First-principles data

At the r²SCAN level, Hf3SnC2 (P63/mmc, #194) shows an E_f of -0.95 eV atom⁻¹.
At the r²SCAN level, Mg5Rh4Ir (P4/mmm) shows an E_f of -0.43 eV atom⁻¹.
At the r²SCAN level, Zr4CuC2N (R-3m, #166) shows an E_f of -1.01 eV atom⁻¹.
According to r²SCAN, CaHfTaIr2 (I-4m2) has an E_f of -0.72 eV atom⁻¹.
At the r²SCAN+rVV10 level, CsNaAgBr3 (P21/m, #11) shows an E_f of -1.40 eV atom⁻¹.
At the r²SCAN level, Pd3PtBi2 (Immm, #71) shows an E_f of -0.19 eV atom⁻¹.
At the r²SCAN level, Sr2Ru7B8 (P42/m) shows an E_f of -0.43 eV atom⁻¹.
At the r²SCAN level, Y3IrAg2In3 (P-62m, #189) shows an E_f of -0.59 eV atom⁻¹.
According to r²SCAN, LiCdF3 (P6322) has an E_f of -2.72 eV atom⁻¹.
At the r²SCAN level, CaYMgZn (F-43m) shows an E_f of -0.14 eV atom⁻¹.
At the r²SCAN level, Ta2FePt6 (C2/m) shows an E_f of -0.59 eV atom⁻¹.
At the r²SCAN level, strontium fluoroberyllate (SrBeF4) (P21/c, #14) shows an E_f of -3.92 eV atom⁻¹.
According to r²SCAN, Ru3Ge7 (Im-3m) has an E_f of -0.16 eV atom⁻¹.
At the r²SCAN level, Zr2FePdSb2 (I-42d, #122) shows an E_f of -0.72 eV atom⁻¹.
According to r²SCAN, CaGe2S4 (Pnma, #62) has an E_f of -0.92 eV atom⁻¹.
At the r²SCAN level, Ba2ZnGa3 (Cm, #8) shows an E_f of -0.46 eV atom⁻¹.